Compound	Case	Method	Remark	Result
clean Ge-terminated Si(001)-(2×1)	reaction Sb (adatom) + Ge (top layer) → Sb (top layer) + Ge (adatom) (an adatom's exchange into the top layer), surface supercell of 2.36 nm²	HSE06-D3(BJ)//r²SCAN+rVV10	not checked against measurements	activation barrier 0.81 eV; reverse barrier 0.87 eV
Si(OEt)4 adsorbed on dried amorphous SiO2, with strained, exposed Si and 1.4 free OH per nm²	molecular adsorption, coverage 0.69 nm⁻²	rev-vdW-DF2//r²SCAN+rVV10	the same calculation in r2SCAN+rVV10 missed its lab check; one small patch, and a learned potential made the glass; the surface is metastable, as it has a lower form; at best metastable, as a reacted form is lower in r2SCAN+rVV10	adsorption energy (negative if bound) -1.73 eV
amorphous form of Ga₂O₃	O atom (neighbours Ga at 1.90 Å (which has 4 O), Ga at 1.93 Å (5 O), Ga at 1.93 Å (4 O)), no defects, quench #2, broadening = 1 eV, energy calibrated to expt. ZnO peak	LAK with a full core hole on r²SCAN geometries	not checked against measurements; a learned potential made the glass	peak cross-section of the O K-edge absorption (1st of 4 peaks) 1.40 Mb; peak cross-section of the O K-edge absorption (2nd of 4 peaks) 1.07 Mb; peak cross-section of the O K-edge absorption (3rd of 4 peaks) 0.75 Mb; peak cross-section of the O K-edge absorption (4th of 4 peaks) 0.39 Mb
combined attack by HF(aq) and H₃O⁺(aq) on the SiON model cluster Si(NH₂)₃-OSiH₃ with rupture of the Si–O bond	3 extra explicit H2O, [preassociated etchant] = 1 M, associative mechanism	B3LYP-D4/C-PCM	this method missed its lab check; probably overstates the barrier, as another protonated group would leave first	Gibbs energy rise at 25 °C (between the two points that set ωB97M-V's barrier) 97.7 kJ/mol
2H-WSe₂	complex formed by substitutional nitrogen on the selenium site and substitutional nitrogen on the selenium site (NSe–NSe), 2H stacking, cell parameters taken from experiment, defect charge 0	DFT-r2SCAN	-	Bader charge of Se (one atom 4.9 Å from the defect's centre) -0.56 e
wurtzite GaN with Mg on 4.17% of the cation sites and Hf on 4.17% of the cation sites	stress-free, one quasi-random Ga44Mg2Hf2N48 cell	DFT (LDA)	not checked against measurements	static permittivity perpendicular to c (at fixed strain) 9.87; static permittivity along c (at fixed strain) 11.11
gaseous PFCl2	name: dichlorofluorophosphine	ωB97X-D3(BJ)	-	Hirshfeld charge on the P atom 0.29 e; Hirshfeld charge on the F atom -0.13 e; Hirshfeld charge on each Cl atom -0.08 e
the reaction CCCHCHCCC* → CCHCHCC* + C2* on Ru(0001)	-	rev-vdW-DF2	not checked against measurements	reaction energy (each species adsorbed separately) -0.08 eV
Rh(cod) adsorbed on Rh(111) precovered with 4.0 N per nm²	1.01 nm² cell, cod: 1,5-cyclooctadiene	optB88-vdW//rev-vdW-DF2	the same calculation in rev-vdW-DF2 missed its lab check on clean surfaces	formation energy (against Rh(s), CH4(g) and H2(g)) 6.32 eV; change in adsorption energy from the clean surface (positive if weaker) -0.30 eV
gaseous WCl2(NH2)	name: amidodichlorotungsten	CCSD(T)//ωB97X-D3(BJ)	not checked against measurements	vertical ionization energy 7.95 eV; vertical electron affinity 1.08 eV
Cl_O in amorphous In-Ga-Zn-O (In:Ga:Zn = 1:1:4)	charge +1, as a chloride ion, with Cl bonded to Zn at 2.32 Å, Ga at 2.34 Å, Zn at 2.62 Å	DFT-r2SCAN	a learned potential made the glass	highest harmonic wavenumber of the defect's atoms, with the host held 246 cm-1; Bader charge of that Cl -0.63 e
Al₀.₆₇Sc₀.₃₃N (wurtzite), B content 12.5% of cation sites	stress-free, single Al₂₆Sc₁₆B₆N₄₈ special quasirandom structure, collective polarization reversal through the hexagonal-BN-like intermediate	HSE06 on r²SCAN+rVV10 geometries	-	theoretical band gap (at the transition state) 2.62 eV
the hcp Ru(0001) / 6 atomic planes of rock-salt TiN(001) / hcp Ru(0001) junction	listed from the bottom up, matched at 16:11:16 surface cells, strained by up to 2.1%, each crystal's close-packed rows turned from the last one's by 4° then 4°	PBEsol + Landauer transport	the same calculation in r2SCAN missed its lab check on sharp joins of pure metals; an idealized interface; a lower structure may exist	specific resistance 1.91 fΩ m²; mean electron reflection probability 76.2 %; Landauer conductance per area 0.3995 ×10¹⁵ S/m²
interstitial O near the interface of amorphous HfO2 on amorphous InGaZn4O7	1.2 Å into the amorphous HfO2 from interface 1, bonded to 2 O at charge +2, bonded to 2 Hf + 1 Zn at charge -2	TASK	one site in one model; a metastable level in HSE06; the glass itself may hold the carrier; its depth differs with its charge; the same calculation in HSE06 missed its lab check	transition level above valence band of amorphous InGaZn4O7 (+2/+1) 0.50 eV
O₃ adsorbed on the hydroxylated bixbyite Y₂O₃ (111) surface (3.1 bridging OH nm⁻²)	molecular adsorption, coverage 0.52 nm⁻²	r²SCAN+rVV10	not checked against measurements; the gap nearly closes, so it's sensitive to the cell and method	adsorption energy (negative if bound) -1.52 eV
Mn substituting for Cu at the (211) twin boundary in θ-CuAl2	2.71 solute atoms per nm²	DFT-r2SCAN	may include another fault beside the boundary; the functionals differ on the solute's moment	magnetic moment of the Mn solute 2.68 μB